First-principles data

Task: estimate the r2SCAN+rVV10 result for the (101̄1) surface plane of Ge₂Te₃ (space group #162) (top layer Te, then Ge).
Answer: surface energy 0.33 J/m2

Task: estimate the r2SCAN result for the (111) surface of L12 NbZn3 (space group Pm-3m) (ending in NbZn3 over NbZn3).
Answer: surface energy 2.08 J/m2

Task: estimate the r2SCAN result for the (100) surface of Nd3S4 (space group I-43d) (ending in half a plane of Nd over 2 S).
Answer: surface energy 0.82 J/m2

Q: What does r2SCAN give for the (101̄) surface plane of Sr₂SiS₄ (space group #11) (top layer Sr, then S)?
A: The surface energy is 0.32 J/m2.

Q: What does r2SCAN give for the (10-10) surface of Ba6PdAg (space group P-31c) (ending in Ba4Ag over Ba4Pd2)?
A: The surface energy is 0.35 J/m2.

Q: What does r2SCAN give for the (101) surface plane of Er₅Au₂Sb (space group #140) (top layer a half layer of Er, then Er and Au)?
A: The surface energy is 1.27 J/m2.

Task: estimate the r2SCAN result for the (100) surface of BaSr2Ca (space group Fm-3m) (ending in half a plane of Sr over BaCa).
Answer: surface energy 0.47 J/m2

Q: What does r2SCAN give for the (001) surface plane of BaMn₄O₈ (space group #87) (top layer BaMn₄O₈, then BaMn₄O₈)?
A: The surface energy is 1.30 J/m2.